formula & system & theory & remark & distance from the P atom to its nearest neighbour, Te (charge +1) [Å] & displacement of the P atom from the lattice site (charge +1) [Å] \\
\hline
2H-MoTe₂ & P_Mo & r²SCAN+rVV10 & this charge state isn't settled & 2.62 & 1.09 \\